Calculations on a Ge dangling bond (backed by two Ge and one Si) with added OH near the interface of SiO2 on relaxed Si0.25Ge0.75(001) (located in Si0.25Ge0.75, interface 2 at a distance of 0.5 Å) with TASK (remark: one site in one model; one charge is only metastable; a lower structure may be missing; the passivant doesn't stay bonded at the defect; the defect moves or rebonds away from this site; its rebonding leaves an atom further out short of a bond; its depth differs with its charge; the same calculation in HSE06 missed its lab check) yield a 0/-1 CTL relative to the Si0.25Ge0.75 VBM of 1.43 eV.